DFT results

compound & symmetry & case & theory & remark & result \\
\hline
HfRuRhGa & F-43m & +1.5% biaxial strain in the (001) plane & DFT-PBEsol & - & average DOS within approximately ±0.2 eV of the Fermi level 0.106 states/eV per atom; strain energy 7.620 meV per atom; average in-plane stress (tensile positive) 5.433 GPa \\
rhombohedral Pt$_3$Te$_2$ & R32, rhombohedral & - & hybrid DFT (HSE06) & - & average DOS within approximately ±0.2 eV of the Fermi level 0.259 states/eV per atom; G$_H$ 42.05 GPa; isotropic Young's modulus in the Voigt–Reuss–Hill (VRH) scheme 112.6 GPa; elastic constant C$_{11}$ 182.5 GPa; elastic constant C$_{12}$ 107.5 GPa; elastic constant C$_{13}$ 71.10 GPa \\
trigonal Y$_3$AsBi$_2$ & P$\bar{3}$m1, trigonal & same cell size and shape as Y$_3$PBi$_2$ & DFT (LDA) & - & average DOS within approximately ±0.2 eV of the Fermi level 0.190 states/eV per atom \\
tetragonal YZrIr$_2$Al & I$\bar{4}$m2, tetragonal & +2.4% strain applied along the [001] axis & DFT-PBEsol & - & average DOS within approximately ±0.2 eV of the Fermi level 0.701 states/eV per atom; σ$_{uniaxial}$ (tensile > 0) 3.376 GPa \\
Ir2FeNi & I-4m2 & - & hybrid DFT (HSE06) & - & average DOS within approximately ±0.2 eV of the Fermi level 0.443 states/eV per atom; spin polarization around the Fermi energy 35.70 %; max. atomic spin moment m$_s$ 3.493 μ_B \\
orthorhombic Ti$_2$TaMo$_3$ & Cmmm, orthorhombic & +1% strain applied along the [100] axis & DFT-PBEsol & - & average DOS within approximately ±0.2 eV of the Fermi level 1.440 states/eV per atom; strain energy 0.414 meV per atom; σ$_{uniaxial}$ (tensile > 0) 0.850 GPa \\
trigonal HfNb$_2$Te$_6$ & P$\bar{3}$1m, trigonal & - & DFT (LDA) & - & average DOS within approximately ±0.2 eV of the Fermi level 0.598 states/eV per atom \\
triclinic ZnAs & P$\bar{1}$, triclinic & same cell size and shape as ZnP & mBEEF & - & average DOS within approximately ±0.2 eV of the Fermi level 0.055 states/eV per atom \\
IrCoNi2Si2 & P4mm & - & DFT (LDA) & - & average DOS within approximately ±0.2 eV of the Fermi level 0.982 states/eV per atom; spin polarization around the Fermi energy -29.12 %; max. atomic spin moment m$_s$ 0.345 μ_B \\
monoclinic Cu$_5$In & C2/m, monoclinic & - & DFT (r2SCAN) & - & average DOS within approximately ±0.2 eV of the Fermi level 0.299 states/eV per atom \\
tetragonal Mn$_3$MoRu$_2$ & P4/mmm, tetragonal & - & PBEsol+SOC & doubtful & average DOS within approximately ±0.2 eV of the Fermi level 0.976 states/eV per atom; max. atomic spin moment m$_s$ 2.896 μ_B; highest atom-resolved orbital moment m$_L$ in absolute value 0.039 μ_B \\
TaMo5Ir2 & P-4m2 & - & vdW-DF & - & average DOS within approximately ±0.2 eV of the Fermi level 1.125 states/eV per atom \\
orthorhombic PbSi$_3$CGe$_3$ & Amm2, orthorhombic & under biaxial strain of +0.75% in the (010) plane & DFT (r2SCAN) & - & average DOS within approximately ±0.2 eV of the Fermi level 0.238 states/eV per atom; strain energy 0.590 meV per atom; average in-plane stress (tensile positive) 0.701 GPa \\
SrMgZnSi2 & I-4m2 & - & OFR2 & - & average DOS within approximately ±0.2 eV of the Fermi level 0.227 states/eV per atom \\
trigonal SrGdZn$_2$Ga$_2$ & P$\bar{3}$m1, trigonal & - & LDA+U+SOC & - & average DOS within approximately ±0.2 eV of the Fermi level 0.379 states/eV per atom; max. atomic spin moment m$_s$ 6.878 μ_B; highest atom-resolved orbital moment m$_L$ in absolute value 0.006 μ_B \\
Pt3Au & Cmmm & - & DFT-PBEsol & - & average DOS within approximately ±0.2 eV of the Fermi level 1.202 states/eV per atom; intraband plasma frequency ω$_p$ (isotropic average) 7.096 eV; directionally averaged resistivity–mean free path product 5.586 10⁻¹⁶ Ω m² \\